Simulation summary

With PET-MAD-S 1.6 (machine-learned potential), we obtain for Ti5Si [Cmmm] (at 5 GPa) an enthalpy relative to the R32 phase of 11.03 meV per atom.